First-principles data

Compound, System, Functional, Remark, Result
Sn-substituted perovskite CaTiO3 (1 Sn on Ti sites per 8 formula units), stress-free, DFT-LDA, not checked against measurements, E − 0.875 E(perovskite CaTiO3) − 0.125 E(perovskite CaSnO3) 24.7 meV per formula unit
ZrO2 (polar orthorhombic Pca2₁) doped with Y on 6.25% of the cation sublattice and charge-balanced by vacancies on 1.56% of O sites, "(001) film at +1% biaxial strain, one quasi-random Zr30Y2O63 cell", r2SCAN+rVV10, not checked against measurements, lattice parameter a 5.333 Å; b-axis length 5.127 Å; c 5.080 Å